2D SnSiS2 (SnS prototype), top Si+S, bottom Sn+S, uniform polarization reversal at fixed lattice, s is the path length over all atoms by r²SCAN+rVV10 (remark: not checked against measurements) -> armchair component of the metal polar displacement at path length s = 0.33 Å 0.51 Å, armchair component of the metal polar displacement at path length s = 0.74 Å 0.23 Å, armchair component of the metal polar displacement at path length s = 1.14 Å 0.14 Å, armchair component of the metal polar displacement at path length s = 1.47 Å 0.12 Å, armchair component of the metal polar displacement at path length s = 1.91 Å 0.15 Å, armchair component of the metal polar displacement at path length s = 2.25 Å 0.09 Å